{"formula": "PtNiGeSi", "sg": "Pmc21", "case": "+3% uniaxial strain along [001]", "xc": "GGA-PBE", "DOS within ~0.2 eV of EF [states/eV per atom]": 0.263, "strain energy Es [meV/atom]": 5.650, "uniaxial stress (tension positive) [GPa]": 3.702}
{"formula": "orthorhombic Ga3AlN2As2", "sg": "Cmm2", "case": "using the Ga3AlN2P2 cell parameters", "xc": "LAK", "DOS within ~0.2 eV of EF [states/eV per atom]": 0.071}
{"formula": "NbCo3", "sg": "Pm-3m", "case": "on the lattice of NbRu3", "xc": "SCAN", "DOS within ~0.2 eV of EF [states/eV per atom]": 0.874, "Fermi velocity averaged over the Fermi surface [10⁵ m/s]": 2.220, "spin polarization near EF [%]": 8.92, "largest local magnetic moment (spin contribution) [Bohr magnetons]": 1.253}
{"formula": "tetragonal Fe3Pt2", "sg": "P4/mmm", "xc": "GGA-PBE", "DOS within ~0.2 eV of EF [states/eV per atom]": 0.714, "spin polarization near EF [%]": -41.42, "largest local magnetic moment (spin contribution) [Bohr magnetons]": 2.986}